Crystal	Functional	Adsorbate net charge from Bader charge analysis [e]	ΔWF on adsorption, 0.97 nm² per adsorbate [eV]	Highest unscaled harmonic adsorbate frequency ω_max [1/cm]
CN adsorbed on Ru/Si-terminated CsCl-type RuSi(110)	rev-vdW-DF2	-0.61	0.53	1938